Interstitial tantalum (Taᵢ) in 2H-AlN was studied in DD-RSH-CAM (remark: a lower state may be missing; spin-orbit coupling matters here, and is left out; less sure for a partly filled d or f shell; this method missed its lab check), where its (3+/2+) thermodynamic transition level above the valence band edge equals 3.50 eV, its (3+/2+) thermodynamic transition level below the conduction band edge equals 2.90 eV, its (2+/+) thermodynamic transition level above the valence band edge equals 4.25 eV, its (2+/+) thermodynamic transition level below the conduction band edge equals 2.15 eV, its (+/0) thermodynamic transition level above the valence band edge equals 4.91 eV and its (+/0) thermodynamic transition level below the conduction band edge equals 1.49 eV. A molybdenum dopant on a zirconium site (Mo_Zr) in monoclinic ZrO₂ [P2₁/c] (spin magnetic moments of 0 and 1 μB in charge states +2 and +1, respectively) was studied in hybrid DFT (HSE06), where its (2+/+) thermodynamic transition level above the valence band edge equals 2.11 eV and its (2+/+) thermodynamic transition level below the conduction band edge equals 3.18 eV. Interstitial ruthenium (Ruᵢ) in trigonal YOF was studied in r²SCAN with HSE06 band edges (remark: a lower state may be missing; less sure for a partly filled d or f shell; the host's gap may be too narrow), where its (2+/+) thermodynamic transition level above the valence band edge equals 3.94 eV, its (2+/+) thermodynamic transition level below the conduction band edge equals 2.70 eV, its (+/0) thermodynamic transition level above the valence band edge equals 4.59 eV, its (+/0) thermodynamic transition level below the conduction band edge equals 2.05 eV, its (0/2−) thermodynamic transition level above the valence band edge equals 5.52 eV and its (0/2−) thermodynamic transition level below the conduction band edge equals 1.12 eV. A vacancy of Ge next to interstitial O in diamond-cubic Ge [Fd-3m] (in its lowest form at each charge) was studied in DFT (r2SCAN), where its (0/−) thermodynamic transition level above the valence band edge equals 0.16 eV, its linear pressure coefficient of ε(0/-1) − E_VBM equals 12 meV/GPa and its pressure coefficient of E_C − ε(0/-1) equals 34 meV/GPa. Within DD-RSH-CAM, B on O's site in HfZrO4 [Cmmm] (on the 4j site with 2 Hf + 1 Zr neighbours at a mean 2.10 Å) (remark: an unsure finite-size correction; a charge may not be stable) is found to have a (5+/4+) thermodynamic transition level above the valence band edge of 3.87 eV and a (5+/4+) thermodynamic transition level below the conduction band edge of 2.58 eV. A tungsten dopant on a titanium site (W_Ti) in tetragonal PbTiO₃ [P4mm] was studied in DD-RSH-CAM (remark: spin-orbit coupling matters here, and is left out; less sure for a partly filled d or f shell), where its (2+/+) thermodynamic transition level above the valence band edge equals 2.45 eV, its (2+/+) thermodynamic transition level below the conduction band edge equals 1.43 eV, its (+/0) thermodynamic transition level above the valence band edge equals 3.45 eV and its (+/0) thermodynamic transition level below the conduction band edge equals 0.43 eV. A tungsten dopant on a lanthanum site (W_La) in hexagonal La₂O₃ was studied in r²SCAN with HSE06 band edges (remark: spin-orbit coupling matters here, and is left out; less sure for a partly filled d or f shell; r2SCAN misplaces the host's 4f levels; a charge may not be stable; the host's gap may be too narrow), where its (−/2−) thermodynamic transition level above the valence band edge equals 4.49 eV, its (−/2−) thermodynamic transition level below the conduction band edge equals 0.79 eV, its (2−/3−) thermodynamic transition level above the valence band edge equals 4.53 eV and its (2−/3−) thermodynamic transition level below the conduction band edge equals 0.76 eV. Within hybrid DFT (HSE06), a substitutional platinum atom (Pt_Si) in diamond cubic Si [Fd3̄m] (spin magnetic moments of 1 and 0 μB in charge states +1 and 0, respectively) (remark: the spin is unsure) is found to have a (+/0) thermodynamic transition level above the valence band edge of 0.33 eV and a (+/0) thermodynamic transition level below the conduction band edge of 0.81 eV. Experiment gives Si (Fd-3m) a defect level above the valence band of 0.32 eV (for Pt, donor) and a defect level below the conduction band of 0.82 eV (for Pt, donor). Within r²SCAN+rVV10 with HSE06 band edges + a hydrogenic model with r²SCAN's band mass, a chlorine dopant on a selenium site (Cl_Se) in gamma-InSe [R3m] (substitutional site 3a, coordination number 3 with In ligands, mean bond length at the site 2.65 Å) (remark: this method missed its lab check) is found to have a (+/0) thermodynamic transition level above the valence band edge of 1.14 eV and a (+/0) thermodynamic transition level below the conduction band edge of 0.02 eV. Within DFT (r2SCAN), a manganese dopant on a gallium site (Mn_Ga) in monoclinic InGaZnO₄ [P2/m] (cation-ordered structure, total magnetic moment 3 μB for q = +1 and 4 μB for q = 0) (remark: this method missed its lab check) is found to have a (+/0) thermodynamic transition level above the valence band edge of 0.71 eV and a (+/0) thermodynamic transition level below the conduction band edge of 1.08 eV. Within r²SCAN with HSE06 band edges, Mo on Al's site in Al7BN8 [Cm] (an ordered alloy, on the 4b site with 4 N neighbours at a mean 1.90 Å) (remark: less sure for a partly filled d or f shell; the host's gap may be too narrow) is found to have a (−/2−) thermodynamic transition level above the valence band edge of 4.21 eV and a (−/2−) thermodynamic transition level below the conduction band edge of 0.88 eV. Within dielectric-dependent range-separated hybrid r²SCAN, in-plane C_S + V_S pair in a suspended 2H-WS₂ monolayer (remark: such values missed their lab check) is found to have a (−/2−) thermodynamic transition level above the valence band edge of 2.82 eV, a (−/2−) thermodynamic transition level below the conduction band edge of 0.11 eV and a (-1/-2) charge transition level relative to the vacuum level of -3.61 eV. A zirconium dopant on a cadmium site (Zr_Cd) in zincblende CdS [F4̄3m] was studied in DD-RSH-CAM (remark: less sure for a partly filled d or f shell), where its (2+/+) thermodynamic transition level above the valence band edge equals 2.26 eV and its (2+/+) thermodynamic transition level below the conduction band edge equals 0.42 eV. A hydrogen dopant on a phosphorus site (H_P) in cubic AlP was studied in hybrid DFT (HSE06) (remark: a charge may not be stable), where its (0/−) thermodynamic transition level above the valence band edge equals 2.21 eV and its (0/−) thermodynamic transition level below the conduction band edge equals 0.08 eV. Within hybrid DFT (HSE06), a complex of a boron dopant on a silicon site and a vacancy on the carbon sublattice (B_Si–V_C) in 4H-SiC (hk configuration, C(h) and Si(k) sites, total magnetic moment 1 μ_B for q = 0 and 0 μ_B for q = -1) is found to have a (0/−) thermodynamic transition level above the valence band edge of 2.66 eV and a (0/−) thermodynamic transition level below the conduction band edge of 0.48 eV. Te adatom on free-standing monolayer GaTe was studied in r²SCAN+rVV10 + SOC (remark: such values missed their lab check), where its (−/2−) thermodynamic transition level above the valence band edge equals 2.34 eV, its (−/2−) thermodynamic transition level below the conduction band edge equals -0.63 eV and its (-1/-2) charge transition level relative to the vacuum level equals -3.07 eV. Within DD-RSH-CAM, interstitial Ni in zinc-blende BP [F-43m] (remark: a lower state may be missing; less sure for a partly filled d or f shell; this method missed its lab check) is found to have a (+/0) thermodynamic transition level above the valence band edge of 1.10 eV and a (+/0) thermodynamic transition level below the conduction band edge of 0.85 eV. substrate-free 1L 2H-MoSe₂ with one Mo adatom was studied in hybrid DFT (HSE06) (remark: the same atoms are lower as another defect; a charge is only barely stable; such values missed their lab check), where its (0/−) thermodynamic transition level above the valence band edge equals 1.90 eV, its (0/−) thermodynamic transition level below the conduction band edge equals 0.08 eV, its (0/-1) charge transition level relative to the vacuum level equals -3.82 eV, its (−/2−) thermodynamic transition level above the valence band edge equals 2.06 eV, its (−/2−) thermodynamic transition level below the conduction band edge equals -0.08 eV and its (-1/-2) charge transition level relative to the vacuum level equals -3.67 eV. A calcium dopant on a molybdenum site (Ca_Mo) in molybdenite (MoS₂) [P6₃/mmc] was studied in G0W0 from r²SCAN + r²SCAN+rVV10 relaxation energies (remark: a doubtful quasiparticle; not converged with the cell's size; not checked against measurements), where its (−/2−) thermodynamic transition level above the valence band edge equals 0.77 eV. A vacancy of Ga next to a vacancy of N in wurtzite GaN [P63mc] (net spin 1 μB at charge +1 and 0 μB at charge 0) was studied in DD-r²SCAN, where its (+/0) thermodynamic transition level above the valence band edge equals 1.53 eV and its (+/0) thermodynamic transition level below the conduction band edge equals 2.16 eV. Within HISS, Sc on Si's site in α-quartz SiO2 [P3221] (net spin 1 μB at charge 0 and 0 μB at charge -1) (remark: this method missed its lab check) is found to have a (0/−) thermodynamic transition level above the valence band edge of 2.07 eV and a (0/−) thermodynamic transition level below the conduction band edge of 6.90 eV. Within HSE06 + a hydrogenic model with r²SCAN's band mass, interstitial phosphorus (Pᵢ) in cubic InAs [F4̄3m] (remark: a lower state may be missing; spin-orbit coupling matters here, and is left out; this method missed its lab check) is found to have a (+/0) thermodynamic transition level above the valence band edge of 0.43 eV and a (+/0) thermodynamic transition level below the conduction band edge of 0.00 eV. A complex of a fluorine dopant on an oxygen site and a vacancy on the germanium sublattice (F_O–V_Ge) in rutile GeO₂ (ground-state configuration in each charge state) was studied in DD-r²SCAN (remark: not checked against measurements), where its (2−/3−) thermodynamic transition level above the valence band edge equals 2.52 eV, its linear pressure coefficient of ε(-2/-3) − E_VBM equals 9 meV/GPa and its pressure coefficient of E_C − ε(-2/-3) equals 43 meV/GPa. Nb substitution at Mo paired with a neighbouring H adatom, free-standing 2D 2H-MoTe₂ was studied in rev-vdW-DF2 (remark: the same atoms are lower as another defect; such values missed their lab check), where its (0/−) thermodynamic transition level above the valence band edge equals 1.42 eV, its (0/−) thermodynamic transition level below the conduction band edge equals -0.31 eV and its (0/-1) charge transition level relative to the vacuum level equals -3.66 eV.